pair of neutral Zr and Os atoms in vacuum, lowest state found, impact parameter b = 0, vs. E$_{cm}$ by scalar-relativistic r2SCAN (remark: not checked against measurements) -> distance of closest approach at 300 eV 0.942 Å, distance of closest approach at 1000 eV 0.711 Å, distance of closest approach at 3000 eV 0.522 Å
the gas-phase protolysis TiF4 + N2H4 → Ti(NH2NH)F3 + HF by ωB97X-D3(BJ) -> distance between the newly bonded Ti and N atoms in the first product 1.85 Å, MBO(Ti–N) for the new bond in the first product 1.29, Hirshfeld atomic charge of titanium in product 1 0.67 e, length of the new hydrogen–fluorine bond in the second reaction product 0.93 Å, Mayer bond index for the H-F bond formed in the second product 0.97
Al$_8$Mo$_3$ in C2/m, substitutional Cl (Cl_Mo) in the off-centre configuration, the 4i Mo site, cell with β = 101° by r2SCAN + defect scattering theory (remark: not checked against measurements; only the initial slope, as a whole at.% may add far less; may not be converged with the cell's size) -> direction-averaged residual resistivity per atomic percent in the dilute limit 11900 μΩ cm per at.%, residual resistivity increase per at.% of defects along [100], dilute limit 9240 μΩ cm per at.%, dilute-limit defect resistivity per at.% for current along b 16600 μΩ cm per at.%, Δρ$_0$,c per at.% in the dilute limit 10200 μΩ cm per at.%
amorphous Si$_3$N$_4$ film surface with NH$_2$ and NH site densities of 4.3 and 4.3 nm⁻², respectively, reaction N-H* + Hf(OiPr)4 → N-Hf(OiPr)3* + iPrOH (Hf(OiPr)4 = tetraisopropoxohafnium) at a full inhibitor layer of acetic acid (bound by AcOH + NH2* → C2H3O2* + NH3; 4.3 per nm²), less one molecule per cell,, supercell area 1.16 nm², p$_{gas}$ = 10 Pa by transition-state theory on optB88-vdW//r2SCAN+rVV10 (remark: not checked against measurements; crowded by its periodic images; its edge-sharing tetrahedra may be unusually reactive; one patch of a glass that a learned potential made; the slab has a lower form; with estimated vibrations) -> log10 of the net rate per site in s⁻¹ at 150 °C, for this reaction in the absence of competing ones -0.5, log10 of the net rate per site in s⁻¹ at 250 °C, for this reaction in the absence of competing ones -1.3, log10 of the net rate per site in s⁻¹ at 350 °C, for this reaction in the absence of competing ones -2.1
m-phase ZrO$_2$ (P21/c) with a germanium content of 6.25% of all cations, unstressed, disorder represented by a single Zr$_{30}$Ge$_2$O$_{64}$ quasirandom cell by r²SCAN -> mean static dielectric constant at fixed strain 20.3, lowest principal static dielectric constant at constant strain 17.4, intermediate principal static dielectric constant at constant strain 20.8, highest principal static relative permittivity at constant strain 22.7
amorphous SiO2 with 4.1 Si-CH3 per nm², C atom (in C11H20O2; bonded to O and 2 C, and to C of the surface) of reacted 2,2,6,6-tetramethyl-3,5-heptanedione (enol) (turned into C12H23O2 (with CH3 from the slab, on Si)), coverage 0.34 per nm² by r2SCAN ΔSCF on r2SCAN+rVV10 geometries (remark: its lab check passed, but had no case like this; one small patch, and a learned potential made the glass; other products may be lower) -> carbon 1s ionisation energy referred to the adsorbate-free surface's vacuum level after calibration against a single measured line 291.56 eV
amorphous Ga-Zn oxide (Ga:Zn = 1:1), O atom (bonded to 2 Ga and 2 Zn; 3.07 Å from the defect) at an O vacancy (charge 0; the missing O was bonded to 1 Ga and 3 Zn; nearest metals Ga at 1.6 Å, Zn at 1.8 Å, Zn at 2.5 Å, Zn at 2.7 Å and Ga at 3.6 Å) by LAK on r2SCAN geometries (remark: such values missed their lab check; a learned potential made the glass) -> ¹⁷O quadrupole coupling constant (C_Q) 3.35 MHz
4H-SiC, platinum dopant on a silicon site (Pt$_{Si}$), Si(h) site, total magnetization 3 μ_B (q = -1) and 2 μ_B (q = -2) by r2SCAN + one-dimensional multiphonon theory with HSE06 coupling (remark: such values missed their lab check badly, and real capture can be far faster) -> electron capture cross-section σ$_n$ at 300 K via direct multiphonon emission, defect charge q = -1 before capture 6e-17 cm²
InGaZnO4 in P2/m, Se on O's site, Ga and Zn ordered in rows, charge +2, on the O site with 2 Ga at 1.90 Å and 2 Zn at 1.99 to 2.34 Å, atom: Se with 1 O at 1.84 Å, 1 Zn at 2.32 Å and 2 Ga at 2.41 to 2.42 Å, part of the defect by r2SCAN ΔSCF (remark: such values missed their lab check, which had only other elements) -> ΔE$_B$(Se 3d) relative to Se_O (q = 0) 2.85 eV, initial-state component of the Se 3d XPS chemical shift, referenced to selenium substituting for oxygen in the 0 charge state 2.83 eV, final-state screening term in ΔE$_B$(Se 3d) relative to Se_O(q = 0) 0.02 eV
H-precovered GaN(0001), reaction site excepted, reaction GaCl3(g) + NH2* → NH(GaCl2)* + HCl(g) (exchange with a surface group; the two bonds swap partners) at a surface Ga atom, 3/4 ML H, with an H-terminated Ga neighbour, 1.05 nm² supercell by r2SCAN+rVV10 (remark: the surface rearranged as it relaxed) -> ZPE(TS) − ZPE(adsorbed state) -0.18 eV, ΔZPE of the transition state relative to the separated reactants -0.14 eV, ZPE(adsorbed state before reaction) − ZPE(separated reactants) 0.04 eV, zero-point energy correction to the reaction energy from the separated reactants to the separated products -0.16 eV
Co3Si in P63/mmc by RPBE//rev-vdW-DF2 -> Δ$_f$H at T = 298 K within the harmonic approximation -0.222 eV atom⁻¹
Al in Fm-3m, Ru on Al's site next to a vacancy of Al, in the lowest form on its migration path by r²SCAN (remark: a rival form or path lies close; the same calculation in PBEsol missed its lab check) -> relaxation volume ΔV$_{rel}$ -12.0 Å3
Rh3/H-Si(110), with one H on every top Si atom, best structure found, including reacted configurations by r2SCAN+rVV10 (remark: it reacts with the surface, and a lower structure may well be missing) -> minimum Rh-Rh interatomic distance in the cluster 2.75 Å, nearest-neighbor distance to a surface H atom 1.64 Å, Q$_{Bader}$ of the cluster -2.86 e, Hirshfeld-partitioned net spin moment on the supported cluster 0.4 μB, binding energy of the cluster to the surface, relative to the free cluster in the same frozen geometry (positive if bound) 11.34 eV
gaseous InMe3(NH3), name: amminetrimethylindium by B2GP-PLYP-D3(BJ)//ωB97X-D3(BJ) (remark: not checked against measurements; the ion is at best metastable) -> VDE of the anionic complex of weakly interacting fragments 1.12 eV
Ga$_2$O$_3$ in C2/m, β-Ga2O3 structure, b < c < a, β = 104°, uniaxial compression along [010], all other stress components relaxed by r²SCAN (remark: past the first instability in r2SCAN) -> E$_{strain}$ at 12% compressive strain 175.2 meV per atom, E$_{strain}$ at 14% compressive strain 249.5 meV per atom, E$_{strain}$ at 16% compressive strain 341.4 meV per atom, E$_{strain}$ at 18% compressive strain 453.1 meV per atom, E$_{strain}$ at 20% compressive strain 587.9 meV per atom, E$_{strain}$ at 22% compressive strain 749.3 meV per atom
α-PbO$_2$-type polymorph of TiO$_2$ with 2 substitutional Lu (Ti site) and 1 O vacancy per 16 TiO$_2$ units, space group P1, fully optimized lattice, most stable atomic arrangement found by r2SCAN+rVV10 (remark: not checked against measurements; the α-PbO2-type cell is partly reconstructed; the α-PbO2-type cell's phonons weren't tested) -> mean Ti–X distance (X = bonded atom) 1.928 Å, effective co-ordination number of titanium 5.3, mean Lu–X distance (X = bonded atom) 2.206 Å, effective co-ordination number of lutetium 6.1
clean Ru(0001), reaction HfCp(NMe2)3 → Hf(C5H5)(NMe2)2* + NMe2* (HfCp(NMe2)3 = (cyclopentadienyl)tris(dimethylamido)hafnium) at a full inhibitor layer of ethanol (bound by EtOH → C2H5O* + ½ H2; 5.7 per nm²), less one molecule per cell,, supercell area 1.57 nm², p$_{gas}$ = 10 Pa by transition-state theory on rev-vdW-DF2//r2SCAN+rVV10 (remark: not checked against measurements; an unconfirmed saddle; the inhibitors move aside, over an unknown barrier; with estimated vibrations) -> log10(k/s⁻¹) from the adsorbed state at 250 °C -5.9
porous organosilicate glass (SiCOH) with two methyl groups to three Si (modelled as Si27C18O45H54), reaction Si-O + HF → Si-F + H-O of one molecule with one Si-O bond, at one 1.63 Å bond picked for a low product, with the attacked Si bonded to 3 O and 1 C, and the leaving O to 2 Si at an angle of 138° to the bond, at the transition state by r2SCAN+rVV10 (remark: the glass is a bond-switching model; the highest of 2 saddles) -> partial-Hessian imaginary frequency (remaining host atoms fixed) 378 1/cm, Si–O distance (attacked atom to leaving atom) 1.79 Å, distance from the molecule-derived F to the attacked Si site 1.94 Å, distance between the F of the molecule and the transferred H 1.32 Å, O(leaving)–H(transferred) distance 1.08 Å
gaseous Pt(CO)4, name: tetracarbonylplatinum by PBE0-D3(BJ)//ωB97X-D3(BJ) (remark: not checked against measurements) -> vertical ionization potential 9.27 eV, adiabatic EA (anion relaxes to weakly associated fragments) 0.80 eV, VDE of the anionic complex of weakly interacting fragments 1.57 eV
HfZrO$_4$ in Pc, silicon dopant on a hafnium site next to the oxygen self-interstitial (Si$_{Hf}$–O$_{i}$), ordered phase of the alloy, minimum-energy defect configuration at each q by DD-r2SCAN (remark: not checked against measurements) -> Ω$_{rel}$ for q = -2 with E$_F$ at the valence-band maximum 7.3 Å3, V$_{rel}$ (q = -2, E$_F$ = CBM) 3.0 Å3, sensitivity of the defect formation energy to biaxial tensile strain in the (001) plane, charge state -2, electron chemical potential at the VBM 25 meV/%, strain derivative of the defect formation energy under uniaxial tension along [100], charge state -2, Fermi level at the VBM 17 meV/%
the reactant complex of the gas-phase reaction Si(CH3)2(N(CH3)2)2 + cyclo[OSiH2OSiH2] → Si(CH3)2(N(CH3)2)(OSiH2OSiH2N(CH3)2), singlet; second reactant: a molecular model of a siloxane ring of two Si; surface modeled: silica by ωB97X-D3(BJ) -> length of the Si–N bond that is cleaved in the reaction 1.83 Å, Mayer bond order (MBO) of the Si–N bond cleaved during the reaction 0.79, length of the Si–O bond that is cleaved in the reaction 1.71 Å, Mayer bond order (MBO) of the Si–O bond cleaved during the reaction 0.94, r(Si–O) for the bond made in the reaction 3.09 Å, Si-O MBO (bond formed on reaction) 0.03
amorphous In-Ga-Zn oxide (In:Ga:Zn = 1:3:2), O atom (neighbours Ga at 1.83 Å (which has 4 O), Ga at 1.84 Å (4 O)), defect-free, quenched sample 3, 1 eV broadening, energy scale calibrated to ZnO's measured peak by LAK with a full core hole on r2SCAN geometries (remark: not checked against measurements; a learned potential made the glass) -> peak absorption cross section at the oxygen K edge (1st peak out of 3) 0.86 Mb, cross section at the 2nd of 3 maxima in the O K-edge NEXAFS 0.97 Mb, O K-edge XANES intensity at the top of peak 3 of 3 (as a cross section) 0.67 Mb
clean Mo(110), reaction Hf(NMe2)4 → Hf(NMe2)3* + NMe2* (Hf(NMe2)4 = tetrakis(dimethylamido)hafnium) at a full inhibitor layer of butylphosphonic acid (bound by BuPO3H2 → PC4H10O3* + ½ H2; 5.9 per nm²), supercell area 1.54 nm², p$_{gas}$ = 10 Pa by transition-state theory on optB88-vdW//r2SCAN+rVV10 (remark: not checked against measurements; a structure isn't fully relaxed; a surface atom is drawn up, over an unknown barrier; an inhibitor lifts off the surface, over an unknown barrier; from a constrained structure, not a true saddle; includes a rearrangement of the surface; its electronic state is in doubt; the inhibitors move aside, over an unknown barrier; the top may be a constrained point on the way into the layer; with estimated vibrations) -> log10(k/s⁻¹) from the adsorbed state at 250 °C -48.9
Pca2₁ ZrO$_2$ with 6.25% Ge on the cation sites, (001) layer under equibiaxial strain of +1%, one Zr$_{30}$Ge$_2$O$_{64}$ special quasi-random cell, domain-wall-free switching with interchange of spacer and polar sublayers by LDA (remark: not checked against measurements) -> polarization reversal barrier 15.2 meV per formula unit, reaction energy of polarization switching, E$_{final}$ − E$_{initial}$, without dopant rearrangement 0.0 meV per formula unit, spontaneous polarisation along c, taken as half the switched charge 43.8 μC cm⁻²